Computed values

According to HSE06 ΔSCF on r2SCAN geometries, an O atom (neighbours Ga at 1.85 Å (which has 4 O), Ga at 1.87 Å (4 O), In at 2.28 Å (6 O); 2.49 Å from the defect) at an O vacancy (charge 0; the missing O was bonded to 2 Ga and 1 Zn; nearest metals Ga at 1.6 Å, Zn at 1.7 Å, Ga at 2.2 Å, Ga at 2.6 Å and In at 3.3 Å) in amorphous multicomponent oxide with In, Ga and Zn cations in a mole ratio of 1:4:1 (remark: not checked against measurements; a learned potential made the glass) has an O 1s XPS binding energy shift vs. the mean over O atoms in the defect-free film of -0.14 eV.

According to LAK on r2SCAN geometries, a Zn atom (bonded to 4 O; 3.41 Å from the defect) at an O vacancy holding one H (charge -1; as H on metal; the missing O was bonded to 1 In and 2 Zn; nearest metals Zn at 1.9 Å, Zn at 2.0 Å, In at 2.4 Å, In at 2.7 Å and Zn at 2.8 Å) in amorphous In-Ga-Zn oxide (In:Ga:Zn = 5:1:6) (remark: such values missed their lab check; a learned potential made the glass; metals trap two of the electrons, and in HSE06 such forms are almost never as stable as charge +1) has a ⁶⁷Zn quadrupole coupling C_Q (eQV_zz/h) of 21.7 MHz.

According to PBEsol on r2SCAN+rVV10 geometries, an M-phase (P21/c) ZrO2 (111) film with 6 layers of metal ions and vacuum on both sides (bare, doped with 1 Ge for Zr per 49 Å² cell, dopants in the second cation layer) (remark: the same calculation in r2SCAN+rVV10 missed its lab check) has an E(Ge at site) − E(Ge at mid-film), negative if favorable of -0.374 eV per Ge.

According to HSE06 hybrid DFT, a substitutional Ti impurity at the Al site adjacent to a substitutional Sc impurity at the Al site in AlN (charge -1, spin 1, about Cs symmetry, nucleus: Ti with 4 N at 2.03 to 2.22 Å, part of the defect and with the most spin) (remark: not checked against measurements) has a ⁴⁷Ti QCC of 15.7 MHz and an EFG asymmetry parameter η of 0.55.

According to r2SCAN+rVV10, a C atom (bonded to H, 2 C and Ru; C-C 1.42 to 1.43 Å, C-Ru 2.13 Å; one of 7 alike) of intact adsorbed RuCp2 on clean GaN(10-10) surface (coverage 1.01 per nm²) (remark: partly dissociated, with a bond stretched by over 18%) has an interatomic distance between bonded C and H atoms of 1.08 angstrom and a height z (z = 0 at the top heavy atom of the adsorbate-free surface) of 3.6 angstrom.

At the r2SCAN on r2SCAN+rVV10 geometries level, a surface O atom (bonded to Mo of the adsorbate; 4.5 Å above the adsorbate-free surface's top heavy atom) beside reacted MoF6 (split into F5MoO (with O from the slab, on Zn) and F (on Zn)) on clean wurtzite ZnO(10-10) (coverage 0.75 per nm²) (remark: other products may be lower; less sure, as electrons probably drifted into a level that the hole pulls down) shows an atoms-in-molecules (AIM) charge on O with the core vacancy present and its charge counted of -0.44 e.

At the HSE06 hybrid DFT level, an O vacancy–N complex near the amorphous Al2O3/bixbyite In2O3(001) interface (2.4 Å into the bixbyite In2O3 from interface 1) (remark: one site in one model; the passivant doesn't stay bonded at the defect; the defect moves or rebonds away from this site; includes a wider rearrangement of the stack; an unsure charge correction; this method missed its lab check) shows a +5/+4 thermodynamic transition level with respect to the VBM of bixbyite In2O3 of 0.99 eV.

According to B2GP-PLYP-D3(BJ)//ωB97X-D3(BJ), the gas-phase dissociative ionization e⁻ + ScPhCl2 → ScPhCl⁺ + Cl + 2 e⁻ (remark: not checked against measurements) has a thermochemical onset at 0 K of 11.41 eV.

At the r2SCAN meta-GGA level, Sc on Si's site next to interstitial F in 4H-SiC in P63mc (4H polytype, charge -2, Cs symmetry) shows a ⟨d(F–Si)⟩ over 2 Si neighbors of the defect F of 1.898 angstrom and a total spin magnetic moment of 0 μ_B.

At the ωB97X-D3(BJ) level, gaseous SiBr3OCH(CH3)2 shows a dipole moment μ of 2.29 D.

According to r2SCAN + T-matrix and Boltzmann transport, a substitutional Ta impurity at the Al site in corundum (Al2O3) (neutral, 2 unpaired electrons, 1e20 defects/cm³, averaged over directions) (remark: this method missed its lab check; leaves out scattering by the defect's spin or reorientation; may not be converged in the phonon mesh) has a reduction in lattice thermal conductivity at 300 K of 39 % and a thermal resistivity increment ΔW (300 K) of 16 m K/kW.

According to r2SCAN with HSE06 band edges + a hydrogenic model with r2SCAN's band mass, a substitutional Gd impurity at the Mg site in ordered Mg0.25Zn0.75Se in P-43m (an ordered alloy, with chemical potentials relative to the elements of 0 eV for Gd and 0 eV for Mg) (remark: the guest's 4f shell is frozen; not checked against measurements) has a defect formation energy of the 0 charge state for EF at the valence band edge of 0.51 eV.